{"compound": "one Cl2 molecule on free-standing monolayer h-BN with a 16-atom hole (four rings, fused as in pyrene) whose 10 rim atoms each carry one H", "system": "the relaxed defect's two sides differ, and one is called the upper", "method": "rev-vdW-DF2 on r²SCAN+rVV10 geometries", "remark": "r2SCAN+rVV10 missed its lab check on the few such cases measured; bonds of the sheet break open; the molecule pulls one of the sheet's atoms from its place; HCl comes free of the sheet; one such state, which may not be the lowest", "energy relative to the free gas (dissociated) [eV]": -2.39}